When Ac4Cu2Ag2O4SeS3 (Fmm2, No. 42) is calculated with TASK, the hole mass (harmonic mean over directions) is 0.865 m_e.

We ran r2SCAN on Hg7ZnAsTe7 (P1, No. 1) (near configuration) (remark: doubtful: the reference from which the result counts may be unsound) and found that its interaction energy of the pair (negative for attraction) is 0.027 eV.

We ran DSH on Mg2RuH6 (Fm-3m) and found that its computed widest gap near the Fermi level is 5.528 eV and its computed gap between filled and empty levels is 5.528 eV.

When Lu2Si2O7(010) (P2_1/c, No. 14) (10.6 Å slab) is calculated with HSE06, the mean distance to the nearest neighbour is 1.721 Å, the distance between the film's outermost nuclei is 9.666 Å and the shortest distance between two atoms is 1.608 Å.

We ran HSE06 on As substituting for Fe in FeSn2 (Fmmm) (1 in 12) and found that its substitution energy is 1.39 eV.

We ran HSE06+D3(BJ) on Cl substituting for S (site 2 of 5) in Hf2Sn2S5Se3 (Pm) (1 in 10) and found that its computed widest gap near the Fermi level is 1.282 eV and its computed gap between filled and empty levels is 0.000 eV.

When a cesium substitutional on barium in BaHgSnS4 (Ama2, No. 40) (site fraction 1/4) is calculated with OFR2 (remark: doubtful: it includes the strain energy of another functional's geometry), the substitution energy is 3.71 eV.

When BaCaSb(001) (P4/nmm, No. 129) (17.6 Å slab) is calculated with optB86b-vdW, the work function is 2.48 eV.

When MgC2(100) (P4_2/mnm, No. 136) (3.9 Å slab) is calculated with HSE06, the computed band gap is 4.65 eV.

When BaLa2Co (R3m) is calculated with PBEsol, the bulk modulus is 22 GPa.

When a tellurium substitutional on magnesium in antifluorite Mg2C (site fraction 1/32) is calculated with PBEsol (remark: doubtful: the cells may differ in a second way, such as a distortion that only some of them made, so their differences needn't come from the stated change), the mean distance from the doped site to its 4 nearest neighbours is 2.578 Å.

When Pt substituting for Rh in KRhTe2 (R3m) (1 in 7) is calculated with PBEsol, the computed widest gap near the Fermi level is 0.359 eV and the computed gap between filled and empty levels is 0.000 eV.

We ran PBEsol on Co7Ge3Si (P3m1, No. 156) and found that its energy of formation is -0.23 eV/atom.

When InAl5P6 (C222, No. 21) is calculated with HSE06, the computed widest gap near the Fermi level is 2.328 eV and the computed gap between filled and empty levels is 2.328 eV.

When a neutral S-on-W antisite (site 2 of 2) in Nb2W2S7Te (P3m1) (36-atom cell) is calculated with r²SCAN+D3(BJ)-ATM (remark: doubtful: the cells may differ in a second way, such as a distortion that only some of them made, so their differences needn't come from the stated change), the density of states within about 0.4 eV of the Fermi level is 0.363 states/eV per atom.

We ran r2SCAN on CsRhSe2(11-20) (P-3m1, No. 164) (7.7 Å slab) and found that its mean distance to the nearest neighbour is 2.689 Å, its distance between the film's outermost nuclei is 7.527 Å and its shortest distance between two atoms is 2.367 Å.